Task: estimate the DFT-HSE06 result for Sn on Ga's site with added H near the interface of amorphous Al2O3 on β-Ga2O3(-201) (at a depth of 0.5 Å inside the β-Ga$_{2}$O$_{3}$, measured from interface 1) (remark: one site in one model; a metastable level; includes a wider rearrangement of the stack; this method missed its lab check).
Answer: (+1/0) CTL referenced to the VBM of β-Ga$_{2}$O$_{3}$ 2.38 eV

Q: What does TASK give for an O monovacancy close to the am-SiO$_{2}$/beta-Ga$_{2}$O$_{3}$(-201) heterointerface (1.0 Å into the β-Ga2O3 from interface 1, at a site bonded to 3 Ga + 1 Si) (remark: one site in one model; not converged with the cell's size; the same calculation in HSE06 missed its lab check)?
A: The (+2/0) CTL referenced to the VBM of β-Ga$_{2}$O$_{3}$ is 3.08 eV.